We ran r2SCAN+rVV10 on ordered FrI₀.₆Br₀.₂Cl₀.₂ (P4mm) and found that its net magnetic moment is 0.00 μB/atom.
When Rb₃GdCl₆ (R3̄c) is calculated with r2SCAN+rVV10 (remark: the magnetic order is undecided), the net magnetic moment is 0.70 μB/atom.
We ran r2SCAN+rVV10 on Ta₅S₂ (I4/mmm) and found that its net magnetic moment is 0.00 μB/atom.
We ran r2SCAN meta-GGA on Ga₂SnBi₂ (R3̄m) and found that its net magnetic moment is 0.00 μB/atom.
We ran r2SCAN+rVV10 on CrNbOF₅ (P1) and found that its net magnetic moment is 0.50 μB/atom.
We ran r2SCAN+rVV10 on BaSr₃FeO₅ (Pmmm) and found that its net magnetic moment is 0.00 μB/atom.
When Be₃HCl₅ (Cc) is calculated with r2SCAN+rVV10, the net magnetic moment is 0.00 μB/atom.
When Cs2K3Cu7P4 (P-3m1) is calculated with r2SCAN meta-GGA, the net magnetic moment is 0.00 μB/atom.
When MgNbI₆ (F222) is calculated with r2SCAN+rVV10, the net magnetic moment is 0.00 μB/atom.
When Ni₃CoO₄ (Pm3̄m) is calculated with r2SCAN meta-GGA, the net magnetic moment is 0.00 μB/atom.
When Li3MnFe4O8 (P-42m) is calculated with r2SCAN meta-GGA, the net magnetic moment is 0.03 μB/atom.
We ran r2SCAN meta-GGA on Mo₃Ni₃Ge₂P (P6̄2m) and found that its net magnetic moment is 0.00 μB/atom.